Computed values

- monoclinic (P21/c) ZrO2 with Mg on 6.25% of the cation sites and Mo on 6.25% of the cation sites, stress-free, one quasi-random Zr28Mg2Mo2O64 cell: r2SCAN+rVV10 effective number of nearest neighbors of O 3.3, average first-shell bond length of O 2.119 Å
- Sc-substituted Zn0.67Mg0.33O in the zinc blende structure, 8.33% of cation sites, charge-balanced by empty cation sites (4.17% of cation sites), no applied stress, one SQS realization with cell contents Zn26Mg16Sc4O48: r2SCAN+rVV10 effective number of nearest neighbors of O 3.8, average first-shell bond length of O 1.968 Å